Computed values

Q: What does DFT-HSE06 give for the copper silver vanadium telluride Cu$_2$AgVTe$_4$ (P-42m)?
A: The calculated band gap is 1.17 eV.

Task: estimate the MS1 result for the Ti-In-Zn compound Ti$_2$InZn (P4/mmm).
Answer: calculated band gap 0.00 eV

Q: What does optB88-vdW give for Rb$_2$N$_3$I (P4/mbm)?
A: The calculated band gap is 4.10 eV.

Task: estimate the HISS result for Co2Ge2Si (P-3m1).
Answer: calculated band gap 0.00 eV

Task: estimate the MS-B86bl result for the niobium nickel silicide NbNi$_2$Si$_3$ (Cm).
Answer: calculated band gap 0.00 eV

Q: What does DFT-HSE06 give for Cd2MgZn3Se6 (P1)?
A: The calculated band gap is 2.19 eV.

Task: estimate the DFT-r2SCAN result for Sr2BaPbTe4 (P2/m).
Answer: calculated band gap 2.34 eV

Task: estimate the DFT-r2SCAN result for Na3TaSe4 (I-42m).
Answer: calculated band gap 2.61 eV

Task: estimate the DFT-r2SCAN result for the scandium tantalum niobium selenide Sc$_2$TaNbSe$_8$ (C2).
Answer: calculated band gap 0.00 eV

Task: estimate the DFT-PBEsol result for NaScSe2 (I-42d).
Answer: calculated band gap 2.58 eV

Q: What does DFT-r2SCAN give for the indium silicide InSi$_2$ (R-3m)?
A: The calculated band gap is 0.00 eV.

Task: estimate the DFT-PBEsol result for Mg2STe (R3m).
Answer: calculated band gap 1.38 eV

Task: estimate the r2SCAN+D4 result for InGa$_4$PAs$_4$ (R3m) (biaxially strained by +0.75% in the (0001) plane).
Answer: calculated band gap 0.57 eV

Q: What does DFT (LDA) give for the gallium aluminum arsenide GaAl$_2$As$_3$ (I-4m2) (at 3 GPa)?
A: The calculated band gap is 1.24 eV.

Q: What does DFT-HSE06 give for Ag2Al (C2/c)?
A: The calculated band gap is 0.00 eV.

Q: What does DFT-r2SCAN give for Pb2HgSe2Te (P-3m1)?
A: The calculated band gap is 0.22 eV.